First-principles data

We ran HISS on NiB in Cmcm and found that its density of states within about 0.2 eV of the Fermi energy is 0.175 states/eV per atom and its mean Fermi speed is 7.403 10⁵ m/s.

We ran SCAN+rVV10 on Tl3NbO4 in Imm2 and found that its volume is 20.4 Å3/atom.

We ran TASK on TiSiO4 (titanium orthosilicate) in No. 13 (remark: doubtful) and found that its harmonic average of the effective mass of holes over crystal directions is 1.764 m0.

We ran BEEF-vdW on L12 CrPt3 and found that its lowest ω_opt(Γ) (< 0 if imaginary) is 112.4 cm⁻¹.